ScPb2TaO6 (space group Amm2) | DFT (LDA) | volume 13.2 A^3/atom
ZnCd2S2Te (space group I-4m2) | Stillinger-Weber (force field) | volume 25.6 A^3/atom
Ru5TaSi4 (space group P4/mmm), (110)-plane biaxial strain: +1.5% | optB88-vdW | volume 13.6 A^3/atom
LiC2S2 (space group C2/m) | DFT-PBEsol | volume 18.0 A^3/atom